pair of neutral Be and Ge atoms in vacuum, lowest electronic state found, classical scattering by the repulsive part of the potential, by centre-of-mass energy; scalar-relativistic MP2 (remark: not checked against measurements); transport cross-section σ_tr at E = 100 eV: 1.92 Å²; transport cross-section σ_tr at E = 300 eV: 1.00 Å²; transport cross-section σ_tr at E = 1000 eV: 0.423 Å²; transport cross-section σ_tr at E = 3000 eV: 0.164 Å²
silicon vacancy (V_Si) in the vicinity of the Si(001)-Si4O5N2 interface, 5.0 Å into the Si from interface 2, at a site bonded to 4 Si, Fermi level at the VBM of Si, against Si; HSE06 (remark: one site in one model; the carrier is trapped on other atoms nearby; not checked against measurements); E_form(q = -2): 4.77 eV
low-density non-crystalline InGaZnO4 (mass density 5.24 g/cm³), O atom (neighbours Ga at 1.84 Å (which has 3 O), Ga at 1.88 Å (4 O), Zn at 2.06 Å (4 O); 2.85 Å from the defect) at an O vacancy (charge +1; the missing O was bonded to 1 Ga and 2 Zn; nearest metals Ga at 1.8 Å, Zn at 2.0 Å, Zn at 2.2 Å, Zn at 3.0 Å and Ga at 3.6 Å); r²SCAN (remark: not checked against measurements; a learned potential made the glass; this form is never the stable one in HSE06); isotropic hyperfine interaction constant of the ¹⁷O nucleus: -58.8 MHz; ¹⁷O hyperfine tensor eigenvalue closest to zero: -52.2 MHz; ¹⁷O hyperfine tensor eigenvalue of second-largest magnitude: -52.6 MHz; ¹⁷O hyperfine coupling A_zz (largest-magnitude principal value): -71.6 MHz
amorphous In-Ga-Zn-O (In:Ga:Zn = 3:1:2), Zn atom (neighbours O at 1.87, 1.93 and 2.01 Å; nearest metal Zn at 3.00 Å; 2.25 Å from the defect) at an O vacancy (charge +1; the missing O was bonded to 1 In, 1 Ga and 2 Zn; nearest metals Ga at 2.0 Å, Zn at 2.1 Å, Zn at 2.3 Å, In at 2.6 Å and Ga at 3.3 Å); r²SCAN (remark: a learned potential made the glass; this form is never the stable one in HSE06); local s spin magnetization inside the PAW sphere: 0.006 electrons; on-site p spin magnetisation within the PAW radius: 0.017 electrons; d-projected spin population within the atomic PAW sphere: 0.012 electrons
H-Ge(111) with one Ge-H bond on each topmost Ge atom, recoil ejection of GeH from the surface, kick along the outward normal to the group GeH as a whole, which has 3 Ge-Ge bonds to the surface and whose Ge lies 1.55 Å below the highest atom, 1.25 nm² cell at 0 K, one trajectory after a recoil of 7.214 eV; r2SCAN molecular dynamics; magnetic moment enclosed by the atom-centred spheres of the GeH at a simulation time of 13.56 fs: 0.00 μB; magnetic moment enclosed by the atom-centred spheres of the GeH at a simulation time of 26.65 fs: 0.00 μB; magnetic moment enclosed by the atom-centred spheres of the GeH at a simulation time of 42.05 fs: 0.00 μB; magnetic moment enclosed by the atom-centred spheres of the GeH at a simulation time of 63.59 fs: 0.17 μB; magnetic moment enclosed by the atom-centred spheres of the GeH at a simulation time of 92.33 fs: 0.22 μB; magnetic moment enclosed by the atom-centred spheres of the GeH at a simulation time of 129.98 fs: 0.34 μB
one Li atom on defect-free freestanding single-layer 1H-WS2, at the transition state for passing through; r2SCAN+rVV10; ΔE_def(sheet): 2.99 eV
gas-phase EI fragmentation pathway HCOCl + e⁻ → CHCl + O⁺ + 2e⁻; ωB97M-V//ωB97X-D3(BJ) (remark: not checked against measurements; a ground state's spin is unsure); 0 K thermochemical threshold energy: 21.52 eV
Ir(100) with one Ir atom 1.8 Å below the surface replaced by Cu; rev-vdW-DF2 (remark: the real surface reconstructs, unlike this one); signed vertical distance of Cu above the clean slab's top atoms: -1.92 Å; Δr(Cu) relative to the lattice site: 0.10 Å; distance between Cu and the closest Ir atom: 2.66 Å; net Bader charge of Cu: 0.36 e; largest shift in a host atom's position: 0.06 Å
non-crystalline In-Ga oxide of metal composition In:Ga = 1:1, O atom (neighbours Ga at 1.93 Å (which has 4 O), In at 2.08 Å (5 O), In at 2.22 Å (6 O), In at 2.32 Å (6 O); 2.05 Å from the defect) at an O vacancy (charge +2; the missing O was bonded to 4 In; nearest metals In at 2.1 Å, In at 2.2 Å, In at 2.5 Å, In at 2.7 Å and Ga at 3.7 Å), 1 eV broadening, energy scale calibrated to ZnO's measured peak; LAK with a full core hole on r2SCAN geometries (remark: such values missed their lab check; a learned potential made the glass); oxygen K-edge XAS onset (0.25 Mb cross-section threshold): 532.17 eV; intensity-weighted mean energy of the O K-edge absorption (528–548 eV): 538.41 eV; O K-edge XAS peak position (1st of 3 peaks): 534.2 eV; position of the 2nd of 3 oxygen K-edge absorption peaks: 537.3 eV; hν at O K-edge XAS peak 3 of 3: 545.3 eV
elementary step cyclo-C6* → open-chain C6* over Al-terminated Al3Ta(110), chain-C6: a chain of bare carbon atoms, ring-C6: a ring of bare carbon atoms; optB88-vdW//rev-vdW-DF2 (remark: the same calculation in rev-vdW-DF2 missed its lab check; the surface itself rearranges); activation energy (E_a) relative to the adsorbed reactant state: 0.93 eV
mono-H-terminated Si(111), one H per top-layer Si, etch step (*Si)GeHF2 + H2O(g) → *SiH + GeHF2(OH)(g) (H2O breaking the last Ge-Si back bond), 1.15 nm² cell; ωB97M-V//r2SCAN+rVV10 with a CCSD(T) cluster correction (remark: r2SCAN+rVV10 missed its lab check on barriers); ΔE‡ relative to the adsorbed state: 2.18 eV; energy of the transition state relative to the isolated reactants: 1.93 eV; reverse reaction barrier with the products still adsorbed: 2.04 eV; max_(i<j) (E_j − E_i) along the reaction path, including desorption: 2.18 eV
AuAl (P2_1/m, #11); RPBE (remark: not checked against measurements); ρ·λ figure of merit along a (xx, constant mean free path): 18.9 ×10⁻¹⁶ Ω m²; resistivity–mean free path product ρλ, yy component along b, constant-λ approximation: 15.2 ×10⁻¹⁶ Ω m²; zz component of the ρλ product, constant mean free path approximation: 9.70 ×10⁻¹⁶ Ω m²; ρλ product (constant mean free path), xz: 0.917 ×10⁻¹⁶ Ω m²; orientation-averaged ρ₀λ figure of merit in the constant-mean-free-path approximation: 13.5 ×10⁻¹⁶ Ω m²
amorphous In-Ga-Zn-O (In:Ga:Zn = 1:3:6), Zn atom (neighbours O at 1.96, 2.00, 2.12 and 2.16 Å; H at 1.72 Å; nearest metal Zn at 3.16 Å; 1.72 Å from the defect) at interstitial H (charge 0; as H on metal; nearest metals Zn at 1.7 Å, Zn at 1.7 Å, Ga at 2.5 Å, Zn at 2.9 Å and In at 3.4 Å); HSE06 on r2SCAN geometries (remark: a learned potential made the glass; the structure isn't a minimum in HSE06; the isotropic part lacks core polarization; this form is never the stable one in HSE06); isotropic value of the ⁶⁷Zn hyperfine A tensor: -15.8 MHz; smallest-magnitude ⁶⁷Zn A-tensor principal component: 2.5 MHz; zinc-67 principal hyperfine parameter A of intermediate magnitude: -21.1 MHz; largest-magnitude ⁶⁷Zn A-tensor principal component: -28.9 MHz
clean TiN(100) surface, reaction phenol → OPh* + H* (by O-H scission, with the H going to the surface's N), 1.16 nm² cell; optB88-vdW//r2SCAN+rVV10 (remark: r2SCAN+rVV10 missed its lab check on barriers); ΔE‡ (from the adsorbed state): 0.19 eV; apparent barrier (transition state vs. separated reactants): -0.89 eV
CoSi2 (Fm-3m), V on Co's site; LAK + defect scattering theory (remark: not checked against measurements); Δρ_0/c in the dilute limit: 25.1 μΩ cm per at.%
amorphous Ga-Zn oxide (Ga:Zn = 1:2), O atom (bonded to 1 Ga and 3 Zn; 2.76 Å from the defect) at an O vacancy holding one H (charge -1; as H on metal; the missing O was bonded to 2 Ga and 1 Zn; nearest metals Zn at 1.6 Å, Ga at 1.8 Å, Zn at 3.0 Å, Ga at 3.2 Å and Zn at 3.3 Å); HSE06 on r2SCAN geometries (remark: such values missed their lab check; a learned potential made the glass; metals trap two of the electrons, and in HSE06 such forms are almost never as stable as charge +1); ¹⁷O quadrupolar coupling constant C_Q: -3.08 MHz
decomposition of surface-bound SiF4 to surface-bound SiF3 and F on Mo(321) with 16.2 coadsorbed Si atoms per nm², 1.11 nm² cell; r2SCAN+rVV10//rev-vdW-DF2 (remark: the same calculation in rev-vdW-DF2 missed its lab check on clean surfaces' barriers; the clean surface's value is doubtful; it binds differently on the clean surface); TS energy shift, covered minus clean surface, gas-referenced: 1.22 eV
dissociative electron capture by gaseous MoClBr2 to give MoBr2 + Cl⁻; PBE0-D3(BJ)//ωB97X-D3(BJ) (remark: not checked against measurements); 0 K thermochemical threshold energy: 0.40 eV
vapor-phase CH3OH addition to MoO2I2 producing MoO(CH3O)(OH)I2; transition-state theory with Eckart tunneling on PW6B95-D3(BJ)//ωB97X-D3(BJ) (remark: not checked against measurements; may be far slower at low pressure); base-10 logarithm of the limiting high-pressure rate constant k_∞ in cm³ molecule⁻¹ s⁻¹ at 100 °C: -23.6; base-10 logarithm of the limiting high-pressure rate constant k_∞ in cm³ molecule⁻¹ s⁻¹ at 200 °C: -21.8; base-10 logarithm of the limiting high-pressure rate constant k_∞ in cm³ molecule⁻¹ s⁻¹ at 300 °C: -20.5; base-10 logarithm of the limiting high-pressure rate constant k_∞ in cm³ molecule⁻¹ s⁻¹ at 400 °C: -19.6
reaction of adsorbed cyclo[CCH(O)CHCHCHCH] with adsorbed O to adsorbed cyclo[CCCH(O)CHCHCH] and OH on Rh(211); rev-vdW-DF2 (remark: not checked against measurements); ΔE of reaction with adsorbates at infinite separation: -0.22 eV
YCuIn (P-62m, #189), r2SCAN structure; r2SCAN + Boltzmann transport with a constant mean free path (remark: this method missed its lab check; so anisotropic that a polycrystal's value can lie far from the mean); apparent charge-carrier density from the modulus of the mean Hall constant at 295 K: 0.905 ×10²² cm⁻³; Hall mobility μ_H at 295 K per nanometer of mean free path: 3.55 cm² V⁻¹ s⁻¹
pair of neutral Ne and Ni atoms in vacuum, lowest electronic state found, relative to the separate atoms; scalar-relativistic r2SCAN (remark: not checked against measurements); E_int at R = 0.15 Å: 9541.6 eV; E_int at R = 0.2 Å: 5417.4 eV; E_int at R = 0.25 Å: 3403.1 eV; E_int at R = 0.3 Å: 2300.0 eV; E_int at R = 0.35 Å: 1553.5 eV; E_int at R = 0.4 Å: 1062.8 eV
clean NiAl(110) surface, surface Al atom (bonded to 6 Ni and 3 Al, and to N of the adsorbate; 0.1 Å above the adsorbate-free surface's top heavy atom) beside intact adsorbed benzotriazole, coverage 1.08 per nm²; r2SCAN ΔSCF on r2SCAN+rVV10 geometries (remark: its lab check passed, but had no case like this); aluminum 2p3/2 core-electron binding energy shift (ΔCEBE) from the same level in the substrate: 0.40 eV; Al 2p3/2 CLS in the initial-state approximation, relative to the substrate peak: 0.48 eV; final-state relaxation term in BE(Al 2p3/2) − BE(substrate Al 2p3/2): -0.08 eV
bare MgO(100), surface O atom (bonded to 4 Mg, and to W of the adsorbate; 0.5 Å above the adsorbate-free surface's top heavy atom) beside intact adsorbed WF6, coverage 0.71 per nm²; r2SCAN on r2SCAN+rVV10 geometries (remark: a bond of the surface opens); Bader charge on O in the ground state: -1.35 e